We ran HSE06 on r2SCAN geometries on a Ga atom (bonded to 5 O at 1.86 to 1.99 Å) in amorphous oxide of In and Ga in the atomic ratio 3:1 (quenched, defect-free, sample ID 4) (remark: such values missed their lab check; a learned potential made the glass) and found that its quadrupole coupling C_Q of ⁷¹Ga is 16.6 MHz.

When a Ga atom (bonded to 4 O; 2.29 Å from the defect) at interstitial H (charge -1; as a hydroxyl; nearest metals Ga at 2.3 Å, Zn at 2.4 Å, Ga at 2.7 Å, Ga at 2.8 Å and Zn at 2.9 Å) in amorphous oxide of Ga and Zn in the atomic ratio 1:2 is calculated with HSE06 on r2SCAN geometries (remark: such values missed their lab check; a learned potential made the glass; metals trap two of the electrons, and in HSE06 such forms are almost never as stable as charge +1), the quadrupole coupling C_Q of ⁷¹Ga is 22.1 MHz.

We ran r²SCAN on a Ga atom (bonded to 4 O; 3.37 Å from the defect) at an O vacancy (charge 0; the missing O was bonded to 3 In and 1 Ga; nearest metals In at 1.7 Å, In at 2.0 Å, Ga at 2.2 Å, In at 2.7 Å and Ga at 3.3 Å) in amorphous oxide of In and Ga in the atomic ratio 2:1 (remark: such values missed their lab check; a learned potential made the glass; includes a lasting rearrangement of the glass) and found that its quadrupole coupling C_Q of ⁷¹Ga is 26.1 MHz and its field-gradient asymmetry η is 0.27.

We ran r²SCAN on a Ga atom (bonded to 4 O; 2.69 Å from the defect) at an O vacancy (charge +2; the missing O was bonded to 2 In, 1 Ga and 1 Zn; nearest metals In at 2.3 Å, Zn at 2.4 Å, In at 2.4 Å, Ga at 2.7 Å and Zn at 3.2 Å) in melt-quenched amorphous InGaZnO4 (quench rate 3 K/ps) (remark: such values missed their lab check; a learned potential made the glass) and found that its quadrupole coupling C_Q of ⁷¹Ga is 33.6 MHz and its field-gradient asymmetry η is 0.51.

We ran r2SCAN with semicore states on a Ga atom (bonded to 5 O at 1.86 to 2.13 Å) in amorphous InGaZnO_x (In/Ga/Zn molar ratio 3/1/1) (quenched, defect-free, sample ID 1) (remark: such values missed their lab check; a learned potential made the glass) and found that its quadrupole coupling C_Q of ⁷¹Ga is 12.7 MHz.

When a Ga atom (neighbours O at 1.82, 1.84, 1.86 and 1.91 Å; nearest metal Ga at 2.97 Å; 2.85 Å from the defect) at an O vacancy (charge +2; the missing O was bonded to 3 Ga; nearest metals Ga at 2.6 Å, Ga at 2.8 Å, Ga at 2.8 Å, Ga at 3.0 Å and Ga at 3.2 Å) in a-Ga2O3 is calculated with HSE06 on r2SCAN geometries (remark: such values missed their lab check; a learned potential made the glass; the sign means little, as η is near 1), the quadrupole coupling C_Q of ⁷¹Ga is -20.1 MHz and the field-gradient asymmetry η is 0.94.

We ran r²SCAN on a Ga atom (bonded to 4 O at 1.77 to 1.87 Å) in amorphous oxide of Ga and Zn in the atomic ratio 5:1 (quenched, defect-free, sample ID 1) (remark: such values missed their lab check; a learned potential made the glass) and found that its quadrupole coupling C_Q of ⁷¹Ga is -18.2 MHz and its field-gradient asymmetry η is 0.52.

We ran LAK on r2SCAN geometries on a Ga atom (bonded to 5 O at 1.87 to 1.98 Å) in amorphous InGaZnO_x (In/Ga/Zn molar ratio 2/2/1) (quenched, defect-free, sample ID 8) (remark: such values missed their lab check; a learned potential made the glass) and found that its quadrupole coupling C_Q of ⁷¹Ga is 5.9 MHz.

When a Ga atom (bonded to 4 O; 3.60 Å from the defect) at an O vacancy holding one H (charge +1; as H on metal; the missing O was bonded to 3 Ga; nearest metals Ga at 1.8 Å, Ga at 2.0 Å, Ga at 2.1 Å, Ga at 2.8 Å and Ga at 3.4 Å) in amorphous InGaZnO_x (In/Ga/Zn molar ratio 1/4/1) is calculated with HSE06 on r2SCAN geometries (remark: such values missed their lab check; a learned potential made the glass), the quadrupole coupling C_Q of ⁷¹Ga is -17.8 MHz.

We ran HSE06 on r2SCAN geometries on a Ga atom (bonded to 4 O; 3.27 Å from the defect) at interstitial H (charge +1; as a hydroxyl; nearest metals Zn at 2.4 Å, Zn at 2.5 Å, In at 2.6 Å, Zn at 2.7 Å and Zn at 3.0 Å) in amorphous In-Ga-Zn oxide (In:Ga:Zn = 1:3:2) (remark: such values missed their lab check; a learned potential made the glass) and found that its quadrupole coupling C_Q of ⁷¹Ga is -9.9 MHz.

When a Ga atom (bonded to 6 O at 1.88 to 2.16 Å) in amorphous In-Ga oxide (In:Ga = 1:1) (defect-free, quenched sample 1) is calculated with r²SCAN (remark: such values missed their lab check; a learned potential made the glass), the quadrupole coupling C_Q of ⁷¹Ga is -21.3 MHz and the field-gradient asymmetry η is 0.51.

We ran LAK on r2SCAN geometries on a Ga atom (bonded to 4 O at 1.79 to 1.87 Å) in amorphous In-Ga-Zn oxide (In:Ga:Zn = 4:2:3) (defect-free, quenched sample 4) (remark: such values missed their lab check; a learned potential made the glass) and found that its quadrupole coupling C_Q of ⁷¹Ga is 16.6 MHz.

When a Ga atom (with a share of the trapped electrons; neighbours O at 1.86, 1.93 and 1.99 Å; nearest metal Zn at 2.39 Å; 4.5 Å from the defect) at an O vacancy holding one H (charge -1; as H on metal; the missing O was bonded to 1 Ga and 2 Zn; nearest metals Zn at 1.6 Å, Zn at 1.9 Å, Ga at 2.0 Å, Zn at 2.9 Å and Ga at 3.3 Å) in amorphous InGaZnO_x (In/Ga/Zn molar ratio 1/1/2) is calculated with r²SCAN (remark: such values missed their lab check; a learned potential made the glass; it may ionize in a larger cell; metals trap two of the electrons, and in HSE06 such forms are almost never as stable as charge +1), the quadrupole coupling C_Q of ⁷¹Ga is -27.8 MHz and the field-gradient asymmetry η is 0.32.

We ran LAK on r2SCAN geometries on a Ga atom (bonded to 5 O at 1.89 to 2.03 Å) in amorphous InGaZnO_x (In/Ga/Zn molar ratio 2/3/1) (quenched, defect-free, sample ID 2) (remark: such values missed their lab check; a learned potential made the glass; the sign means little, as η is near 1) and found that its quadrupole coupling C_Q of ⁷¹Ga is 13.3 MHz.

When a Ga atom (bonded to 5 O; 3.21 Å from the defect) at interstitial H (charge -1; as a hydroxyl; nearest metals Ga at 2.3 Å, Ga at 2.4 Å, In at 2.6 Å, Ga at 2.8 Å and Ga at 3.0 Å) in amorphous oxide of In and Ga in the atomic ratio 1:5 is calculated with HSE06 on r2SCAN geometries (remark: such values missed their lab check; a learned potential made the glass; metals trap two of the electrons, and in HSE06 such forms are almost never as stable as charge +1; the sign means little, as η is near 1), the quadrupole coupling C_Q of ⁷¹Ga is -14.3 MHz.

When a Ga atom (bonded to 4 O; to 5 O without the defect; 2.36 Å from the defect) at an O vacancy holding one H (charge +1; as H on metal; the missing O was bonded to 2 Ga and 1 Zn; nearest metals Ga at 1.9 Å, Zn at 1.9 Å, Ga at 2.4 Å, Ga at 2.4 Å and Ga at 3.4 Å) in amorphous InGaZnO_x (In/Ga/Zn molar ratio 2/1/1) is calculated with HSE06 on r2SCAN geometries (remark: such values missed their lab check; a learned potential made the glass), the quadrupole coupling C_Q of ⁷¹Ga is 24.4 MHz.

When a Ga atom (bonded to 5 O and 1 H; to 5 O without the defect; 1.97 Å from the defect) at interstitial H (charge -1; as H on metal; nearest metals Ga at 1.6 Å, Ga at 2.0 Å, Zn at 2.6 Å, Zn at 3.1 Å and In at 3.3 Å) in amorphous In-Ga-Zn oxide (In:Ga:Zn = 2:1:3) is calculated with LAK on r2SCAN geometries (remark: such values missed their lab check; a learned potential made the glass; usually not the lowest form at this charge), the quadrupole coupling C_Q of ⁷¹Ga is 19.3 MHz.

When a Ga atom (bonded to 4 O; 3.08 Å from the defect) at interstitial H (charge -1; as a hydroxyl; nearest metals Zn at 2.5 Å, In at 2.8 Å, In at 2.8 Å, Ga at 3.0 Å and Ga at 3.1 Å) in amorphous InGaZnO_x (In/Ga/Zn molar ratio 4/1/1) is calculated with HSE06 on r2SCAN geometries (remark: such values missed their lab check; a learned potential made the glass; it may ionize in a larger cell; metals trap two of the electrons, and in HSE06 such forms are almost never as stable as charge +1), the quadrupole coupling C_Q of ⁷¹Ga is -15.3 MHz.

When a Ga atom (bonded to 4 O at 1.83 to 1.88 Å) (the lower in coupling of 2 such) in amorphous In-Ga-Zn oxide (In:Ga:Zn = 1:2:1) (defect-free, quenched sample 2) is calculated with r²SCAN (remark: such values missed their lab check; a learned potential made the glass), the quadrupole coupling C_Q of ⁷¹Ga is 7.5 MHz and the field-gradient asymmetry η is 0.42.

We ran r²SCAN on a Ga atom (bonded to 4 O at 1.81 to 1.89 Å) (the higher in coupling of 2 such) in amorphous oxide of Ga and Zn in the atomic ratio 1:1 (quenched, defect-free, sample ID 1) (remark: such values missed their lab check; a learned potential made the glass) and found that its quadrupole coupling C_Q of ⁷¹Ga is 18.9 MHz and its field-gradient asymmetry η is 0.45.

When a Ga atom (bonded to 4 O; 3.36 Å from the defect) at interstitial H (charge +1; as a hydroxyl; nearest metals Zn at 2.6 Å, Ga at 2.7 Å, Zn at 2.8 Å, Zn at 2.8 Å and In at 2.9 Å) in amorphous In-Ga-Zn oxide (In:Ga:Zn = 5:1:6) is calculated with r²SCAN (remark: such values missed their lab check; a learned potential made the glass), the quadrupole coupling C_Q of ⁷¹Ga is -17.5 MHz and the field-gradient asymmetry η is 0.67.

When a Ga atom (bonded to 4 O; 2.81 Å from the defect) at an O vacancy (charge +2; the missing O was bonded to 1 In, 2 Ga and 1 Zn; nearest metals Zn at 2.3 Å, In at 2.6 Å, Ga at 2.8 Å, Ga at 2.9 Å and Ga at 3.1 Å) in amorphous InGaZnO_x (In/Ga/Zn molar ratio 1/3/6) is calculated with LAK on r2SCAN geometries (remark: such values missed their lab check; a learned potential made the glass), the quadrupole coupling C_Q of ⁷¹Ga is 24.7 MHz.

When a Ga atom (bonded to 5 O; 3.47 Å from the defect) at an O vacancy holding two H (charge 0; as two H on metals; the missing O was bonded to 1 In and 2 Ga; nearest metals Ga at 1.9 Å, In at 2.4 Å, In at 3.1 Å, Ga at 3.3 Å and Ga at 3.4 Å) in amorphous oxide of In and Ga in the atomic ratio 1:2 is calculated with r²SCAN (remark: such values missed their lab check; a learned potential made the glass; includes a lasting rearrangement of the glass; the sign means little, as η is near 1), the quadrupole coupling C_Q of ⁷¹Ga is 10.8 MHz and the field-gradient asymmetry η is 0.99.